AlPt3Sc2 in R-3m, #166 by r2SCAN meta-GGA => permittivity at 633 nm (ε1) 2.8, permittivity at 633 nm (ε2) 15
Pd10CaBa in Pmmm, #47 by r2SCAN meta-GGA => permittivity at 633 nm (ε1) -8.0, permittivity at 633 nm (ε2) 17
Ir2RuTe6 in C2/m, #12 by r2SCAN meta-GGA => permittivity at 633 nm (ε1) 19, permittivity at 633 nm (ε2) 19
PdScY in Pnma, #62 by r2SCAN meta-GGA => permittivity at 633 nm (ε1) -2.6, permittivity at 633 nm (ε2) 15
SnPtV6 in Pm-3, #200 by r2SCAN meta-GGA => permittivity at 633 nm (ε1) -2.5, permittivity at 633 nm (ε2) 33
Zn3PdBa2Ge4 in P-4m2, #115 by r2SCAN meta-GGA => permittivity at 633 nm (ε1) 2.7, permittivity at 633 nm (ε2) 13
FeMn2Ge3 in Cmmm, #65 by r2SCAN meta-GGA => permittivity at 633 nm (ε1) 5.4, permittivity at 633 nm (ε2) 24
ZnRh4Y2Ge3 in P-4m2, #115 by r2SCAN meta-GGA => permittivity at 633 nm (ε1) -1.7, permittivity at 633 nm (ε2) 16
ZrAlGe in Cmcm by r2SCAN meta-GGA => permittivity at 633 nm (ε1) 7.6, permittivity at 633 nm (ε2) 23
Mo3Ta in P21/m, #11 by r2SCAN meta-GGA => permittivity at 633 nm (ε1) -1.5, permittivity at 633 nm (ε2) 28
AuPdSi in F-43m, #216 by r2SCAN meta-GGA => permittivity at 633 nm (ε1) -13, permittivity at 633 nm (ε2) 2.6
Y6C2SeS3 in C2/m, #12 by r2SCAN meta-GGA => permittivity at 633 nm (ε1) 5.2, permittivity at 633 nm (ε2) 4.1
Ga2In7Sr3 in Cmmm, #65 by r2SCAN meta-GGA => permittivity at 633 nm (ε1) -6.1, permittivity at 633 nm (ε2) 25
Ga4PdIr3Y2 in P-4m2, #115 by r2SCAN meta-GGA => permittivity at 633 nm (ε1) -1.0, permittivity at 633 nm (ε2) 17
Sc6MgIr5 in Immm by r2SCAN meta-GGA => permittivity at 633 nm (ε1) -5.6, permittivity at 633 nm (ε2) 11
Zn2PdMgSc4 in R-3m, #166 by r2SCAN meta-GGA => permittivity at 633 nm (ε1) -0.95, permittivity at 633 nm (ε2) 15
ScNiIr2 in P4/mmm by r2SCAN meta-GGA => permittivity at 633 nm (ε1) -6.5, permittivity at 633 nm (ε2) 22
ZnIn2 in I4/mcm by r2SCAN meta-GGA => permittivity at 633 nm (ε1) -45, permittivity at 633 nm (ε2) 18
U2IrC2 in I4/mmm by r2SCAN meta-GGA => permittivity at 633 nm (ε1) 2.6, permittivity at 633 nm (ε2) 21
BaPtZn2Ga in Imm2 by r2SCAN meta-GGA => permittivity at 633 nm (ε1) -12, permittivity at 633 nm (ε2) 18
Ga6Ir5 in Immm, #71 by r2SCAN meta-GGA => permittivity at 633 nm (ε1) 1.0, permittivity at 633 nm (ε2) 25
Zn3Ba2Ge5 in Ibam, #72 by r2SCAN meta-GGA => permittivity at 633 nm (ε1) 2.9, permittivity at 633 nm (ε2) 19
B19 PdZr by r2SCAN meta-GGA => permittivity at 633 nm (ε1) -6.3, permittivity at 633 nm (ε2) 12
In2Pd3Na3 in P-62m, #189 by r2SCAN meta-GGA => permittivity at 633 nm (ε1) -2.0, permittivity at 633 nm (ε2) 11